Calculated properties

single adatom of Ru on Ta(110) with one quarter of its top-layer sites taken by Zn
functional: r2SCAN+rVV10
remark: the added element's arrangement is assumed
nearest-neighbor Ta distance at the lowest-energy site: 2.41 Å
elevation above the unadsorbed surface's outermost atom at the energetically lowest site: 1.29 Å
atoms-in-molecules (AIM) charge at the lowest-energy site: -0.97 e
absolute Hirshfeld spin moment of the adatom at its most stable site: 0.00 μB

undercoordinated Si atom with three Si neighbours near the interface of a La-doped HfO₂/SiO₂ stack on Si(001), at a depth of 0.7 Å in Si, measured from interface 4 between its lower (001) face and SiO₂
functional: r²SCAN
remark: one site in one model; one charge is only metastable; the same calculation in HSE06 failed its lab check
(+1/0) charge transition level above the Si VBM: -0.11 eV
(0/-1) charge transition level above the Si VBM: 0.79 eV

B19 Mg₀.₅Cd₀.₅, DFT-r2SCAN optimised structure, b_0 < a_0 < c_0
functional: r2SCAN + Boltzmann transport with a constant mean free path
remark: this method missed its lab check; the bands' parts of the mean Hall coefficient nearly cancel, so unequal scattering could change even its sign
Hall carrier density at 295 K from the absolute value of the average Hall coefficient: 3.35 ×10²² cm⁻³
Hall mobility per nm of mean free path at 295 K: 1.44 cm² V⁻¹ s⁻¹

Mn-doped antipolar orthorhombic Pbca Hf₀.₅Zr₀.₅O₂ with 6.25% Mn on the cation sites and 3.12% charge-compensating O vacancies on the O sites, zero pressure, one Hf₁₅Zr₁₅Mn₂O₆₂ SQS
functional: r2SCAN+rVV10
remark: not checked against measurements
energy relative to the polar orthorhombic Pca2_1 phase: -15.3 meV per formula unit

otherwise H-covered Si(001)-2×1, with its top three layers of Ge, reaction Cl* + H* → HCl(g) (recombinative desorption; both atoms leave one Ge atom) with both atoms from the first of two neighbouring top atoms that aren't dimerised (GeH-Cl and GeH-H), 2.36 nm² cell
functional: r2SCAN+rVV10
remark: this method missed its lab check on barriers
forward activation energy: 1.83 eV
backward barrier from the adsorbed products: 0.64 eV

slab model of the orthorhombic Pca21 ZrO₂ (001) surface (free-standing, 6 cation layers), 1 N on O sites at the positive face and as many added H⁺ at the negative face per 27 Å² cell, polar c axis
functional: r2SCAN on r2SCAN+rVV10 geometries
remark: not checked against measurements; rough, as the bare film leaves this phase
energy change relative to the clean slab per surface charge pair added, with NH₃ uptake and H₂O release (negative if favourable): 2.420 eV

HF₂⁻-induced Si–N scission of Si(OSiH₃)₂(NH₂)-NHSiH₃ (SiON cluster model) in water, associative attack at 1 molar etchant, with 3 more water molecules included explicitly
functional: ωB97M-V/SMD//B3LYP-D4
remark: this method missed its lab check; probably overstates the barrier, as another protonated group would leave first; ωB97M-V's Si-N barriers are far below those from measured etch rates
gas-phase ΔE_el part of the activation Gibbs energy at 25 °C: 16.2 kJ/mol
implicit solvation contribution to the free energy barrier at 25 °C: 25.0 kJ/mol
ΔZPE term of the free-energy barrier ΔG‡ at 25 °C: -1.5 kJ/mol
thermal contribution to the activation enthalpy (excluding zero-point energy) at 25 °C: -3.7 kJ/mol
entropy term (-TΔS) of the free energy barrier at 25 °C: 7.9 kJ/mol

4H-carborundum, silicon on the carbon site complexed with interstitial hydrogen (Si_C–Hᵢ), 4H polytype, charge -1, on the C site with 4 Si at 1.89 Å, atom: C with 4 Si at 1.86 to 1.89 Å, 2.3 Å from the defect
functional: r2SCAN ΔSCF
remark: such values missed their lab check
C 1s binding energy shift with respect to the corresponding site in the pristine bulk: -0.90 eV
C 1s binding energy minus its site-averaged value in the defect-free lattice: -0.88 eV
initial-state contribution to the C 1s core-level shift relative to the same site in the perfect crystal: -0.84 eV
final-state term of the C 1s CLS (referenced to the equivalent site in the defect-free bulk): -0.06 eV